formula; symmetry; system; method; remark; result
Al1 Rh1; Pm-3m; Cd replacing Rh (CdRh), rich limits set by the pure elements or spontaneous vacancies, ignoring other compounds; PBEsol on r²SCAN geometries; "not checked against measurements; may not be converged with the cell's size"; "defect formation energy of dissolved Cd, Rh-rich chemical potentials, bulk Cd reference 3.66 eV; defect formation energy of dissolved Cd, Al-rich chemical potentials, bulk Cd reference 1.73 eV"
Si2 Ti1; Fddd; I bound to the Ti vacancy, I next to 4 Ti and 10 Si, one Si atom moved from its own site to a site of Ti, including the vacancy's formation, I taken from I2 gas, removed Ti referred to the pure element; r²SCAN+rVV10 on rescaled r²SCAN geometries; not checked against measurements; "solution energy without ZPE correction 6.38 eV; heat of solution with the ZPE correction calculated in r2SCAN 6.40 eV"
Ag interstitial in a-InGaZnO4; -; charge +2, Fermi level at mid-gap, mean over cells' lowest sites; DD-PBE0 on r²SCAN geometries; "not checked against measurements; a learned potential made the glass"; E_sol (ref. free Ag atom) -2.06 eV
Ir1 Si1; Pnma; I at an interstitial site (I_i), most stable site, I taken from I2 gas; r²SCAN+rVV10 on rescaled r²SCAN geometries; "not checked against measurements; the lowest interstitial has a host atom off its site, which may take a high barrier to reach; the small cell strains the interstitial, raising its energy"; "solution energy without ZPE correction 5.69 eV; heat of solution with the ZPE correction calculated in r2SCAN 5.71 eV"
TaN; P6̄m2; Au substituting for N; PBEsol on r²SCAN geometries; "not checked against measurements; may not be converged with the cell's size"; solution energy of Au relative to bulk Au and N2 11.92 eV
amorphous Hf2Si2O5N2 network; -; one He atom, at one cell's lowest site, centred 2.6 Å from the nearest atom of the undisturbed glass, closest contact He to O 2.64 Å; r²SCAN+rVV10; "not checked against measurements; a learned potential made the glass"; "ΔE_sol (free gas → dissolved state, negative if exothermic) 0.02 eV; zero-point correction to the dissolution energy 0.03 eV"
Ru1 Si1; Pm-3m; Ti at an interstitial site (Ti_i); optB86b-vdW on r²SCAN geometries; "not checked against measurements; it pushes an atom of Si off its site"; E_sol(Ti) vs. bulk Ti 5.13 eV
amorphous SiO2 of ordinary density, built by bond switching; -; one HCl molecule, at one cell's lowest site, centred 3.1 Å from the nearest atom of the undisturbed glass, closest contact H to O 1.89 Å; rev-vdW-DF2 on r²SCAN+rVV10 geometries; "not checked against measurements; the glass is a bond-switching model"; ΔE_sol (free gas → dissolved state, negative if exothermic) -0.36 eV